First-principles data

compound & theory & remark & ΔE_el for the reaction [eV] & Gibbs reaction energy at 200 °C, all gases at 1 bar each [eV] & Gibbs reaction energy at 300 °C, all gases at 1 bar each [eV] & Gibbs reaction energy at 400 °C, all gases at 1 bar each [eV] \\
\hline
W(CO)₆ (g) + 3 H₂O₂ (g) = W (s) + 6 CO₂ (g) + 3 H₂ (g) & r²SCAN+rVV10//rev-vdW-DF2 & this method missed its lab check, putting depositions too far uphill & -10.28 & -13.36 & -13.88 & -14.41 \\
reaction 2 Ni(PF3)4(g) + 27 Al(CH3)3(g) + 57/2 H2(g) → Ni2Al3(s) + 24 Al(CH3)2F(g) + 33 CH4(g) + 8 PH3(g) & optB88-vdW//rev-vdW-DF2 & this method missed its lab check, putting depositions too far uphill & -44.37 & -46.24 & -47.23 & -48.08 \\
reaction Ir(CH2CHCHCH2)Cp(g) + 31/10 N2H4(g) → Ir(s) + 31/5 HCN(g) + 3 H2(g) + 14/5 CH4(g) & r²SCAN+rVV10//rev-vdW-DF2 & this method missed its lab check, putting depositions too far uphill & 3.23 & -3.66 & -4.83 & -6.00 \\
reaction 2 Mo((CH3)3CN)2(N(CH3)2)2(g) + 29/2 (CH3)2NNH2(g) → Mo2N(s) + 36 CH2NH(g) + 17 CH4(g) & RPBE//rev-vdW-DF2 & this method missed its lab check, putting depositions too far uphill & 6.13 & -25.50 & -31.29 & -37.00 \\